Simulation summary

| formula | symmetry | method | remark | ΔH_mix relative to Pb2SnS2Se (Imm2) and Pb2SnS2Te (Imm2) [meV per atom] |
|---|---|---|---|---|
| Pb4Sn2S4TeSe | C2 | PBEsol | doubtful: the cell and its end members may not have kept one structure | 0.724 |